Simulation summary

Crystal, Symmetry, System, experiment, Theory, Remark, Result
ordered Sn0.5Si0.5O2, "Cmmm, #65", "(010) slab, t_film = 6.5 Å", -, PBE0@PBE, -, calculated E_g (direct) 3.950 eV
NiFe, "P-6m2, #187", "(11-20) slab, t_film = 8.6 Å", -, optB88-vdW, -, maximum spin magnetic moment on a single atom 3.001 μB
SnSi5, "P3m1, #156", "(11-20) slab, hydrogen-terminated film, 4.0 Å thick", -, PBEsol, -, excess energy per unit surface area vs. the bulk and free H2 molecules 0.146 J/m^2
ordered Ba0.75Sr0.25Si2, "R32, #155", "neutral Ba_i, relative to the pure elements, supercell of 24 atoms", -, PBEsol, -, formation enthalpy 3.5 eV
w-boron nitride, "P63mc, #186", "S_N, substituted fraction x = 1/18", -, PBE, doubtful: it includes the strain energy of another functional's geometry, substitution energy 8.3 eV
ScTaGa2Si2, C2, -, -, PBE, -, electronic density of states near the Fermi level (within about 0.2 eV) 0.637 states/eV per atom
AlBNSb, "R3m, #160", "(11-20) slab, t_film = 10.2 Å", -, PET-OMat-S (machine-learned potential), -, E_surf 0.3 J/m^2
CoPtAl2, "Pmc21, #26", -, -, LDA, -, calculated bandgap energy 0.0 eV
alpha-gallium sesquioxide, "R-3c, #167", "(0001) slab, t_film = 9.0 Å", -, r2SCAN, -, VBM depth below vacuum 7.3 eV
In8N2SbPAs4, "P1, #1", -, -, PBE, doubtful: it includes the strain energy of another functional's geometry, mixing enthalpy with respect to Cm In4NPAs2 and Cm In4NSbAs2 4.961 meV per atom
AlIn2GaAsP3, Cm, -, -, r2SCAN, -, E_form -0.5 eV/atom
AgCuAl, "Imm2, #44", "(010) slab, t_film = 4.8 Å", -, PBEsol, -, work function Φ 4.3 eV
CsK3Br4, Im-3m, "Cl substituting for Br, 1 in 16", -, PET-OMat-S+D3(BJ) (machine-learned potential), -, substitution energy -0.4 eV
Pb3GeSi8, "Cm, #8", -, -, PBEsol, -, average bond length from Pb to its 4 closest atoms 2.627 angstrom
zinc metasilicate (ZnSiO3), "C2/m, #12", -, -, MACE-MPA-0 (machine-learned potential), doubtful: it relaxed to a cell whose proportions differ from the given one's by over 8%, highest phonon frequency at q = 0 for the cell used in the calculation 944.8 cm⁻¹
PtNiAl2, P4/mmm, "(110) surface, 8.4 Å film", -, SevenNet-l3i5 (machine-learned potential), -, E_surf 1.3 J/m^2
thorium monoantimonide (ThSb), "Fm-3m, #225", "(001) slab, t_film = 15.7 Å", -, r²SCAN+rVV10, -, E_surf 0.8 J/m^2
Si2N2O, Cmc21, "neutral N vacancy, 30-atom cell, from the pure elements", -, PBEsol, -, formation enthalpy 5.6 eV
indium gallium zinc oxide (InGaZnO4), "R3m, #160", "neutral In_Zn, 28-site supercell", undoped InGaZnO4 (phase not stated): band gap = 3.4 eV, PBE+D3, -, calculated largest gap near E_F 1.284 eV; calculated occupied-unoccupied gap 0.000 eV
TiTaRu2, Fm-3m, "(110) surface, 4.4 Å film", -, PBEsol, -, work function Φ 4.4 eV
ordered GaAs0.5Sb0.5, "P3m1, #156", "(11-20) slab, t_film = 10.6 Å", -, PBE+D3(BJ), -, VBM depth below vacuum 4.8 eV
GaAl5As6, "Pmm2, #25", "neutral As_Al (site 3 of 3), relative to the pure elements, supercell of 24 atoms", -, SevenNet-l3i5 (machine-learned potential), -, formation enthalpy 1.6 eV
Fe2Se3O9, "P63/m, #176", "neutral Va_Fe, 28-site supercell", -, r2SCAN, not the ground state, average outward relaxation of the first-neighbor shell around the defect 0.133 angstrom; maximum change in position of a host atom 0.312 angstrom
Pt2Mo-type MoNi2, -, -, -, LDA, -, electronic density of states near the Fermi level (within about 0.2 eV) 0.706 states/eV per atom; mean carrier speed at the Fermi energy 3.884 10⁵ m/s
ordered Sn0.1Si0.4Ge0.5, "Imm2, #44", "neutral Si_Ge (site 2 of 5), 30-site supercell", -, PBEsol, -, average outward relaxation of the first-neighbor shell around the defect -0.039 angstrom; maximum change in position of a host atom 0.040 angstrom
ordered Hf0.5Zr0.5C, "R-3m, #166", "(11-20) slab, t_film = 8.2 Å", -, PBEsol, -, electronic density of states near the Fermi level (within about 0.2 eV) 0.402 states/eV per atom
LuTlPI, "R3m, #160", "2D sheet, layer number N = 1", -, rev-vdW-DF2, doubtful, VBM depth below vacuum 5.5 eV
V2CN, P4/mmm, "P substituting for C, 1 in 8", -, PBE, -, cell parameter a 2.961 angstrom; lattice constant c 4.191 angstrom; average distance from the dopant site to its 6 nearest neighbors 2.290 angstrom; volumetric strain based on volume per atom 3.726 %
Si2GeC, Cm, "(010) surface, 6.9 Å film", -, PBEsol, -, EA 4.4 eV
SrIrO3, "Cmcm, #63", -, -, SevenNet-l3i5 (machine-learned potential), -, average volume per atom 13 A^3/atom
rock-salt yttrium monoantimonide, -, "(110) slab, t_film = 10.8 Å", -, optB88-vdW, -, calculated bandgap energy 0.0 eV
half-Heusler titanium cobalt antimonide, -, "neutral Va_Ti, 24-site supercell", -, PBEsol, -, maximum spin magnetic moment on a single atom 0.480 μB